Gd2TeO6 in P2_12_12_1 was studied in r2SCAN, where its formation energy equals -2.7 eV/atom.
Within r2SCAN, SrNiSn3 in I4mm is found to have a formation energy of -0.4 eV/atom.
K2NiF4-type Ba2SnO4 was studied in r2SCAN, where its formation energy equals -2.6 eV/atom.
Cu3Ni4MnV16O48 in C2 was studied in HSE06, where its formation energy equals -2.2 eV/atom.
GaAlO2 in R-3m was studied in r2SCAN, where its formation energy equals -2.4 eV/atom.
Hf2SnO5 in Cmmm was studied in r2SCAN, where its formation energy equals -2.9 eV/atom.
KMnAs in P4/nmm was studied in r2SCAN, where its formation energy equals -0.7 eV/atom.
Within r2SCAN0, Ca7PbMg24O32 in Fmmm is found to have a formation energy of -2.9 eV/atom.
Ag2SeF6 in P4_2/mnm was studied in r2SCAN+rVV10, where its formation energy equals -1.5 eV/atom.
Ta6Mo5Os in Immm was studied in r2SCAN+rVV10, where its formation energy equals -0.3 eV/atom.
Pd5GeSb in P4/mmm was studied in r2SCAN+rVV10, where its formation energy equals -0.5 eV/atom.
When GaSb (F-43m) is measured, the formation enthalpy is -41.8 kJ/mol (298 K). Within r2SCAN, zinc-blende GaSb in F-43m is found to have a formation energy of -0.2 eV/atom.
Within r2SCANh, CoAs2O6 in P-31m is found to have a formation energy of -1.4 eV/atom.
Ca3La2Ag3BiF18 in P3 was studied in PBE0, where its formation energy equals -3.3 eV/atom.
Within r2SCAN, Ca3Ga3Al in Imm2 is found to have a formation energy of -0.5 eV/atom.
ScCu6Si2 in P4/mmm was studied in r2SCAN, where its formation energy equals -0.3 eV/atom.
Within r2SCAN, Y2NiIr3 in R-3m is found to have a formation energy of -0.8 eV/atom.
V64SnSi31C32 in P-6m2 was studied in r2SCAN, where its formation energy equals -0.6 eV/atom.
luzonite-type InGa3As4 was studied in r2SCAN+rVV10, where its formation energy equals -0.4 eV/atom.
Heusler Au2ZrIn was studied in r2SCAN, where its formation energy equals -0.5 eV/atom.
When Bi4SnTe7 (P-3m1) is measured, the formation enthalpy is -255.8 kJ/mol (298 K, EMF). Within HSE06+D3, Bi4SnTe7 in P-3m1 is found to have a formation energy of -0.3 eV/atom.
Within HSE06, LiBS2 in I-42d is found to have a formation energy of -0.9 eV/atom.
Within r2SCAN+rVV10, Zr3Sb in I-4 is found to have a formation energy of -0.6 eV/atom.
Within r2SCANh, MgZn7Ta8O28 in C2 is found to have a formation energy of -2.6 eV/atom.